Calculated properties

compound & symmetry & theory & remark & ΔE$_{mix}$ vs. P$\bar{3}$m1 ReW$_{2}$O$_{9}$ and P$\bar{3}$m1 ReMo$_{2}$O$_{9}$ [meV atom⁻¹] \\
\hline
trigonal ReMoWO$_{9}$ & P3m1, No. 156 & LDA & doubtful: the cell and its end members may not have kept one structure & -0.117 \\